Calculated properties

## a-In-Zn-O (cation ratio In:Zn = 2:1), O atom (bonded to 3 In; to 3 In and 1 Zn without the defect; 3.07 Å from the defect) at an O vacancy holding two H (charge 0; as two H on metals; the missing O was bonded to 2 In and 2 Zn; nearest metals Zn at 2.1 Å, In at 2.3 Å, In at 2.5 Å, In at 3.0 Å and Zn at 3.3 Å)
r²SCAN results
remark: such values missed their lab check; a learned potential made the glass; includes a lasting rearrangement of the glass
¹⁷O quadrupole coupling C_Q (eQV_zz/h): 5.22 MHz
asymmetry parameter of the nuclear quadrupole interaction: 0.43

## a-Ga-Zn-O (cation ratio Ga:Zn = 1:1), O atom (bonded to 1 Ga and 3 Zn; 3.19 Å from the defect) at interstitial H (charge +1; as a hydroxyl; nearest metals Zn at 2.4 Å, Zn at 2.5 Å, Zn at 2.5 Å, Ga at 3.0 Å and Zn at 3.0 Å)
HSE06 on r2SCAN geometries results
remark: such values missed their lab check; a learned potential made the glass
¹⁷O quadrupole coupling C_Q (eQV_zz/h): 1.42 MHz

## a-Ga-Zn-O (cation ratio Ga:Zn = 5:1), O atom (bonded to 3 Ga; 2.68 Å from the defect) at interstitial H (charge +1; as a hydroxyl; nearest metals Ga at 2.4 Å, Zn at 2.5 Å, Zn at 2.5 Å, Ga at 2.6 Å and Ga at 2.8 Å)
LAK on r2SCAN geometries results
remark: such values missed their lab check; a learned potential made the glass
¹⁷O quadrupole coupling C_Q (eQV_zz/h): 5.33 MHz

## a-In-Zn-O (cation ratio In:Zn = 1:5), O atom (bonded to 3 In and 1 Zn at 1.96 to 2.31 Å), sample 3, generated by quenching, no defect introduced
r2SCAN with semicore states results
remark: such values missed their lab check; a learned potential made the glass
¹⁷O quadrupole coupling C_Q (eQV_zz/h): 1.78 MHz